Calculated properties

formula & symmetry & system & theory & result \\
\hline
Ca2GeO4 & Imma, orthorhombic & temperature: 300, mass of: Ca, mass: 24.3 & Boltzmann equation in r2SCAN, with Ca's mass set to 24.3 & wave-like tunneling fraction of the lattice thermal conductivity at 300 K from the Boltzmann transport equation in r2SCAN with the mass of one element altered 8.80 %; Γ_4ph/Γ_total of heat-carrying phonons at 300 K (r2SCAN, BTE, mass of one element changed) 3.2 %; Λ50 at 300 K (phonon BTE, r2SCAN, mass of one element changed) 46.4 nm; r2SCAN phonon thermal conductivity in the a direction at 300 K from Boltzmann transport theory with one element's mass artificially altered 10.11 W/(m·K); κL along b at 300 K (r2SCAN, phonon BTE, modified mass for one element) 7.59 W/(m·K); κL along c at 300 K (r2SCAN BTE, mass of one atomic species changed) 7.33 W/(m·K) \\
(150)-oriented CaPdIn4 surface & Cmcm, orthorhombic & - & r²SCAN & γ_surf 0.77 J/m^2 \\